Calculated properties

Compound & Symmetry & System & Theory & Remark & Surface formation energy [J/m²] \\
\hline
AgBa₂ & No. 139 & (110) facet, t_film = 11.5 Å & DFT (r2SCAN) & - & 0.40 \\
IrMo & No. 123 & (110) facet, t_film = 9.7 Å & LDA (VWN) & doubtful: it includes the strain energy of another functional's geometry & 3.69 \\
InLaPdPt & No. 186 & (101̄0) facet, t_film = 4.0 Å & DFT-PBEsol & - & 1.43 \\
Al₃Cu₂Sr₄ & No. 12 & (010) facet, t_film = 6.0 Å & DFT-PBEsol & - & 0.77 \\
NaO₂Tl & No. 141 & (101) facet, t_film = 4.3 Å & r²SCAN+rVV10 & - & 0.70 \\
C₂NbTa & No. 129 & (100) facet, t_film = 6.3 Å & r²SCAN+SOC & doubtful: it includes the strain energy of another functional's geometry & 3.32 \\
CoNi₂ & No. 71 & (001) facet, t_film = 3.7 Å & hybrid DFT (HSE06) & doubtful: it includes the strain energy of another functional's geometry & 1.82 \\
CoSiZr & No. 62 & (001) facet, t_film = 14.1 Å & PET-OMat-S (machine-learned potential) & - & 2.25 \\
BaCoMnP₂ & No. 119 & (100) facet, t_film = 7.6 Å & optB88-vdW & doubtful: it includes the strain energy of another functional's geometry & 1.49 \\
S₄SnTi & No. 14 & (001) facet, t_film = 12.2 Å & DFT (LDA) & doubtful: it includes the strain energy of another functional's geometry & -0.04 \\
MoNZr & No. 129 & (101) facet, t_film = 11.8 Å & DFT (r2SCAN) & - & 3.29 \\
Cd₂Hg₃STe₄ & No. 8 & (010) facet, t_film = 9.0 Å & PET-MAD-S 1.6 (machine-learned potential) & - & 0.21 \\
AlGa₂Hf₂ & No. 43 & (100) facet, t_film = 4.7 Å & hybrid DFT (HSE06) & doubtful: it includes the strain energy of another functional's geometry & 1.74 \\
S₂Sr & No. 15 & (010) facet, t_film = 11.2 Å & DFT (LDA) & doubtful: it includes the strain energy of another functional's geometry & 0.86 \\
GeS₂Sc₃ & No. 71 & (001) facet, t_film = 16.7 Å & hybrid DFT (HSE06) & doubtful: it includes the strain energy of another functional's geometry & 1.08 \\
Ag₃CsSe₂ & No. 12 & (100) facet, t_film = 7.6 Å & DFT (LDA) & doubtful: it includes the strain energy of another functional's geometry & 0.46 \\
In4GaPAs4 & Cm & (010) surface, 8.4 Å film & DFT (LDA) & doubtful: it includes the strain energy of another functional's geometry & 0.67 \\
LaScSe₂ & No. 166 & (112̄0) facet, t_film = 4.0 Å & HSE12s & doubtful: it includes the strain energy of another functional's geometry & 0.81 \\
NSnTi₂ & No. 160 & (112̄0) facet, t_film = 7.7 Å & DFT (r2SCAN) & - & 1.54 \\
Y2HfN3 & I4/mmm & (001) surface, 14.1 Å film & DFT (r2SCAN) & - & 1.03 \\
AgZn₄ & No. 12 & (110) facet, t_film = 10.5 Å & DFT-PBEsol & - & 0.94 \\
Nb2Co2In & P4/mbm & (101) surface, 5.6 Å film & BLYP & doubtful: it includes the strain energy of another functional's geometry & 1.44 \\
CrMo₈ & No. 139 & (100) facet, t_film = 9.3 Å & HSEsol & doubtful: it includes the strain energy of another functional's geometry & 3.73 \\
O₆Os₂Sr & No. 162 & (101̄1) facet, t_film = 6.8 Å & r²SCAN+D3(BJ) & - & 0.85 \\
PdTa & No. 129 & (100) facet, t_film = 9.8 Å & WC & doubtful: it includes the strain energy of another functional's geometry & 2.87 \\
Te₄Zr₅ & No. 87 & (001) facet, t_film = 5.7 Å & SevenNet-l3i5 (machine-learned potential) & - & 0.86 \\
MoPt₅ & No. 65 & (010) facet, t_film = 11.8 Å & TM & doubtful: it includes the strain energy of another functional's geometry & 2.20 \\
Ni7Al & I4/mmm & (100) surface, 5.2 Å film & DFT-PBEsol & - & 2.63 \\
AsCu₂GaSe₄ & No. 121 & (100) facet, t_film = 5.7 Å & PET-OMat-S (machine-learned potential) & - & 0.46 \\
CSb₂Ti₆ & No. 225 & (111) facet, t_film = 9.6 Å & r²SCAN+D3(BJ)+SOC & doubtful: it includes the strain energy of another functional's geometry & 1.84 \\
BaCaTe₄ & No. 125 & (100) facet, t_film = 13.8 Å & r²SCAN+D3(BJ)-ATM & - & 0.52 \\
Ir₂MoTi₃ & No. 65 & (100) facet, t_film = 8.7 Å & SG4 & doubtful: it includes the strain energy of another functional's geometry & 2.78 \\